Simulation summary

PBEsol run on Hf3ZrN4 in Pm-3m finished: electronic DOS in a window of about ±0.4 eV centered on the Fermi energy = 0.308 states/eV per atom, energy of mixing ΔE_mix (reference states: HfN and ZrN, both in space group Fm-3m) = 2.163 meV atom⁻¹
LDA run on Zr2N in P42/mnm, (100) surface, 5.4 Å film finished: electronic DOS in a window of about ±0.2 eV centered on the Fermi energy = 1.307 states/eV per atom